bare Ir(111), surface Ir atom (bonded to 9 Ir, and to C and Cr of the adsorbate; 0.2 Å above the adsorbate-free surface's top heavy atom) beside reacted Cr(CO)6 (split into C4CrO4 (on Ir) and 2 × CO (on Ir)), coverage 0.98 per nm²
functional: PBEsol ΔSCF on r²SCAN+rVV10 geometries
remark: its lab check passed, but had no case like this; other products may be lower
core-level Ir 4f7/2 binding energy (from the Fermi level, calibrated to one measured line): 60.65 eV
core-level Ir 4f7/2 binding-energy shift (relative to the substrate's own line): -0.16 eV